Computed values

[r²SCAN+rVV10] antipolar Pbca Hf₀.₅Zr₀.₅O₂ (010) slab in vacuum (6 cation layers), indexed with a = 10.0 Å, b = 5.2 Å, c = 5.1 Å, Hf and Zr on alternating planes, each surface with 2 × (2 F in place of one O) per 51 Å² (remark: not checked against measurements; the k-mesh can miss a band edge): ionization potential (IP) at the face with the higher vacuum level = 8.25 eV, ionization energy of the surface with the lower vacuum level = 8.08 eV, electron affinity (EA) at the higher-vacuum-level face = 3.91 eV, EEA on the low-vacuum-level side of the slab = 3.74 eV, calculated band-gap energy (counting any surface states) = 4.33 eV
[one-shot HSE06 on r²SCAN+rVV10 orbitals and geometries] vacuum-separated HfO₂ (111) slab containing 6 cation layers and constructed from the monoclinic structure (space group P21/c), bare, doped with 2 N for O and 1 O vacancy per 49 Å² cell, dopants in the outermost cation layer (remark: not checked against measurements; the k-mesh can miss a band edge): E_vac − E_VBM at the surface closest to the dopants = 6.75 eV, ionisation potential of the surface furthest from the dopants = 7.47 eV, EEA at the dopant-side face = 1.98 eV, χ (surface far from the dopants) = 2.69 eV, calculated band-gap energy (counting any surface states) = 4.78 eV
[one-shot HSE06 on r²SCAN+rVV10 orbitals and geometries] a free-standing (001) film of 10 cation layers cut from rutile (P42/mnm) TiO2, 2×2 cell, with 2 × (O replaced by 2 Cl) on each face per 84 Å² cell (remark: this method missed its lab check; the k-mesh can miss a band edge): E_vac − E_VBM(bulk) averaged over both surfaces = 8.81 eV